Computed values

1. tetragonal YTiAsO (P4/nmm): DFT-r2SCAN plasma frequency 3.26 eV, rms Fermi velocity 3.94 ×10⁵ m/s, resistivity times mean free path 18.5 ×10⁻¹⁶ Ω m², lowest plasma frequency 0.42 eV, highest plasma frequency 3.98 eV, resistivity times mean free path along best axis 12.4 ×10⁻¹⁶ Ω m²
2. orthorhombic Ce3NiPt2InSn2 (Amm2): DFT-r2SCAN formation energy -1.0 eV/atom
3. tetragonal NiRhSn4 (P4/mmm): DFT-r2SCAN shear modulus 39.5 GPa, Young's modulus 105 GPa, Poisson ratio 0.33, density 8.54 g/cm³, hydrostatic bulk modulus 103 GPa, universal anisotropy index 0.04
4. tetragonal LaIr2P2 (P4/nmm): DFT-r2SCAN mean interband ε2 from 800 to 2500 nm 21